DFT results

Fr3SnBr5 (P4/mmm) by HSE06 => calculated direct band gap 1.36 eV
TbSbTe (P4/nmm, tetragonal) by PBE (remark: 4f levels left out) => calculated band gap 0.00 eV
NiSr₆I₁₀ (P1̄, triclinic) by r2SCAN => volume 45.8 Å^3/atom
Rb2NiVCl6 (Fm-3m) by PBE => volume 24.4 Å^3/atom
Rb2HfF6 (P-3m1) by PBE => total magnetic moment per atom 0.00 μB per atom
CaAl2Si2-type BaCd2As2 (P-3m1) by r2SCAN => electronic part of the relative permittivity at the r²SCAN level 11.73
CrCoLi₂O₄ (P3m1, trigonal) by r2SCAN+U => formation energy from the elements -2.02 eV/atom
SnNi₂S₄ (Cmmm, orthorhombic) by r2SCAN => ρ 4.92 g/cm³, formation energy ΔE_cp relative to the most competing phases 50 meV atom⁻¹, cohesive energy (E_coh) 3.92 eV/atom
Zr5Ta3N4 (P4/mmm) by r2SCAN => total magnetic moment per atom 0.00 μB per atom
NbLaKCsO₅ (P4/nmm, tetragonal) by r2SCAN => formation energy from the elements -2.90 eV/atom
CrKF₆ (R3̄, rhombohedral) by r2SCAN+U => volume 13.7 Å^3/atom
LiBO2 (P21/c), no spin by r2SCAN+rVV10 => shear modulus of elasticity 42.5 GPa, Young's modulus E 106 GPa
TiZnLi₂O₄ (P4/nmm, tetragonal) by r2SCAN => formation energy from the elements -2.50 eV/atom
Fe₂NaO₃ (P2₁, monoclinic) by r2SCAN+U (remark: the magnetic order is undecided) => total magnetic moment per atom 0.17 μB per atom
BeCa₂P₂ (Pmmn, orthorhombic) by r2SCAN => ρ 2.45 g/cm³, formation energy ΔE_cp relative to the most competing phases 23 meV atom⁻¹, cohesive energy (E_coh) 4.07 eV/atom
Mn2FeCo3Sb3 (Imm2) by r2SCAN => maximum atomic magnetic moment μ_max 3.62 Bohr magnetons, saturation magnetic polarisation J_s 0.80 T, absolute value of the spin polarization at E_F 92 %, energy of the lowest non-ferromagnetic order relative to the ferromagnetic state 46 meV per magnetic atom
ScAgTe₂ (P3m1, trigonal) by HSE06 => calculated direct band gap 1.87 eV, ρ 5.77 g/cm³
TcO₅S (Pna2₁, orthorhombic) by r2SCAN => formation energy from the elements -1.44 eV/atom
PbHg2I6 (C2/m) by r2SCAN+rVV10 => ρ 6.39 g/cm³, formation energy ΔE_cp relative to the most competing phases 33 meV atom⁻¹, cohesive energy (E_coh) 1.91 eV/atom
patronite vanadium tetrasulphide by r2SCAN+D4 => calculated direct band gap 1.41 eV [experiment: band gap = 1.0 eV (approximate)]
MnNiBe2 (Fm-3m), transition: Curie by PBE disordered spins, mean field => mean-field Curie temperature from disordered local moments 977 K
thallium(I) orthovanadate (P4₁, tetragonal) by HSE06 => calculated direct band gap 3.68 eV
ZnPt₂P (Pmn2₁, orthorhombic) by r2SCAN => formation energy from the elements -0.46 eV/atom
Mo3Mn3C (Fd-3m) by r2SCAN => maximum atomic magnetic moment μ_max 3.09 Bohr magnetons, saturation magnetic polarisation J_s 0.37 T, absolute value of the spin polarization at E_F 14 %